Simulation summary

CaZnO2 [Cmmm, orthorhombic]
functional: HSE06
calculated bandgap: 3.3 eV

ZnCdCu2F8 [I422]
functional: LDA+U
net spin moment: 0.2 Bohr magnetons per atom